DFT (r2SCAN) gives cubic AuCNi3 (space group Pm-3m, No. 221) a ⟨V_Bader⟩(Ni) of 9.7 Å3, a ⟨V_Bader⟩(Au) of 18.2 Å3 and a ⟨V_Bader⟩(C) of 8.1 Å3.

DFT (r2SCAN) predicts that cubic BiFe6Sc12 (space group Im-3, No. 204) has a N_3d(EF) of Sc in states/(eV·Sc atom) of 0.85, a N_3d(EF) of Fe in states/(eV·Fe atom) of 0.77, a N_6s(EF) of Bi in states/(eV·Bi atom) of 0.010 and a N_6p(EF) of Bi in states/(eV·Bi atom) of 0.11.

DFT (r2SCAN) predicts that tetragonal As4La2NiPd3 (space group P-4m2, No. 115) has a calculated energy band gap of 0.0 eV.

DFT (r2SCAN) predicts that tetragonal HfNbTiZn (space group P4mm, No. 99) has a logarithmic volume derivative of the magnetic moment of 7.88 and a bulk modulus of elasticity of 109 GPa.

r2SCAN+U predicts that gammas-FeLi2O4Si has a density-of-states mass of conduction electrons of 0.74 mₑ, an effective density of states at the conduction band edge at room temperature of 1.6e+19 cm^-3, a splitting between the lowest CB and the next like-spin CB of 0.33 eV, a valence band DOS mass of 27 mₑ, a valence band effective density of states Nv at room temperature of 3.5e+21 cm^-3 and a valence-band separation Ev1 − Ev2 within the VBM spin channel of 0.00 eV.

DFT (r2SCAN) gives orthorhombic BaBrHO (space group Pnma, No. 62) an effective hole mass parallel to b of 1.8 mₑ, a mh* (∥ c) of 2.4 mₑ and a hole effective mass along [100] of 3.4 mₑ.

r2SCAN+rVV10 shifted to the HSE06 gap gives monoclinic Cl5LiNaPu (space group C2/c, No. 15) an absorption threshold for vertical transitions at α = 1 μm⁻¹ of 3.55 eV, a calculated excess of the optical onset over the energy gap of 0.04 eV, an absorption threshold for vertical transitions at α = 10 μm⁻¹ of 6.19 eV, an α_direct at λ = 589 nm of 0.00 per μm and an ideal solar cell efficiency for a 0.5 μm thick absorber with direct absorption only of 0.7 %.

DFT (r2SCAN) gives tetragonal Ge3Ir4Y2Zn (space group P-4m2, No. 115) a density of electronic states at εF of 0.57 per eV per atom.

r2SCAN+rVV10 predicts that orthorhombic AsBa2MgP (space group Cmc21, No. 36) has a bulk modulus B0 of 40 GPa.

DFT (r2SCAN) gives V2FeNi (space group P4/mmm) a ⟨V_Bader⟩(V) of 10.5 Å3, a ⟨V_Bader⟩(Fe) of 14.4 Å3 and a ⟨V_Bader⟩(Ni) of 14.5 Å3.

DFT (r2SCAN) predicts that orthorhombic MgPt3Sr3 (space group Cmcm, No. 63) has an atomic volume of 25 Å³ per atom.

DFT (r2SCAN) predicts that monoclinic Au2Cu5Pd4 (space group C2/m, No. 12) has a real dielectric function ε1(633 nm) of -9.3 and an imaginary part of the dielectric function at 633 nm of 17.